{"formula": "orthorhombic AgMnO4V", "sg": "Pnma", "xc": "r2SCAN+U", "ΔG_OH* [eV]": 0.66}